[GGA-PBEsol] trigonal CV2 (11-20) surface (P-3m1), 4.3 Å film: density of states within about 0.2 eV of the Fermi level = 0.917 states/eV per atom
[GGA-PBE] hexagonal ZrMoP2 (11-20) surface (P-6m2), 8.2 Å film: density of states within about 0.2 eV of the Fermi level = 0.649 states/eV per atom
[rev-vdW-DF2] Janus PtSSe (remark: doubtful): density of states within about 0.2 eV of the Fermi level = 0.149 states/eV per atom
[GGA-PBEsol] Ag, (11-20) film, about 7 Å thick (remark: doubtful: the k-mesh, or the interpolation on it, may be too coarse): density of states within about 0.2 eV of the Fermi level = 0.254 states/eV per atom
[r²SCAN] hcp Y (10-10) surface, 18.7 Å film: density of states within about 0.2 eV of the Fermi level = 1.798 states/eV per atom
[GGA-PBE] AlAs, (11-20) film, about 9 Å thick, with Sb for the outermost As: density of states within about 0.2 eV of the Fermi level = 0.269 states/eV per atom
[GGA-PBEsol] TiAu, (110) film, about 7 Å thick, with Cu for the outermost Au: density of states within about 0.2 eV of the Fermi level = 1.125 states/eV per atom, spin polarisation near the Fermi level = 11.80 %, largest spin moment on one atom = 0.739 μB
[vdW-DF-C09] α-NiS (P63/mmc), (10-10) surface, 11.8 Å film: density of states within about 0.2 eV of the Fermi level = 0.709 states/eV per atom
[PBE+D3(BJ)] monoclinic Hf2TaS5Se (Cm): density of states within about 0.2 eV of the Fermi level = 0.293 states/eV per atom
[GGA-PBEsol] monoclinic Fe4Co (100) surface (C2/m), 3.5 Å film (remark: doubtful): density of states within about 0.2 eV of the Fermi level = 2.041 states/eV per atom
[LDA] B2 WMo (Pm-3m), (110) surface, 8.9 Å film: density of states within about 0.2 eV of the Fermi level = 0.808 states/eV per atom
[GGA-PBEsol] orthorhombic TaW3Si8 (010) surface (Cmmm), 7.9 Å film: density of states within about 0.2 eV of the Fermi level = 0.614 states/eV per atom
[PBE+D2] tetragonal NiAl4 (110) surface (I4/m), 17.3 Å film: density of states within about 0.2 eV of the Fermi level = 0.478 states/eV per atom
[r²SCAN] hexagonal Cu3Sn (0001) surface (P6_3/mmc), 4.3 Å film: density of states within about 0.2 eV of the Fermi level = 0.507 states/eV per atom
[LDA] trigonal AgInSn (11-20) surface (P3m1), 8.7 Å film: density of states within about 0.2 eV of the Fermi level = 0.366 states/eV per atom
[GGA-PBE] orthorhombic Fe2RhCo (001) surface (Cmcm), 6.2 Å film: density of states within about 0.2 eV of the Fermi level = 0.730 states/eV per atom, spin polarisation near the Fermi level = -67.45 %, largest spin moment on one atom = 3.057 μB
[GGA-PBEsol] cubic RuAl2Co (110) surface (Fm-3m), 4.1 Å film: density of states within about 0.2 eV of the Fermi level = 1.640 states/eV per atom
[r²SCAN] orthorhombic PtNiSi2 (010) surface (Pmn2_1), 16.2 Å film: density of states within about 0.2 eV of the Fermi level = 0.389 states/eV per atom
[PBE+D3(BJ)] monoclinic ZrTiSe3Te (Pm): density of states within about 0.2 eV of the Fermi level = 0.299 states/eV per atom
[LDA] WPt3 (I4/mmm), (100) surface, 7.8 Å film: density of states within about 0.2 eV of the Fermi level = 0.648 states/eV per atom
[GGA-PBEsol] monoclinic Ti2Mo3 (100) surface (C2/m), 12.7 Å film: density of states within about 0.2 eV of the Fermi level = 1.154 states/eV per atom
[SCAN] tetragonal TaNb2C3 (001) surface (I4/mmm), 20.2 Å film: density of states within about 0.2 eV of the Fermi level = 0.313 states/eV per atom
[GGA-PBEsol] monoclinic Ta2WMoN4 (010) surface (Cm), 7.6 Å film: density of states within about 0.2 eV of the Fermi level = 0.454 states/eV per atom
[GGA-PBEsol] hcp Ni (P63/mmc), (0001) surface, 12.1 Å film: density of states within about 0.2 eV of the Fermi level = 1.977 states/eV per atom, spin polarisation near the Fermi level = -83.18 %, largest spin moment on one atom = 0.718 μB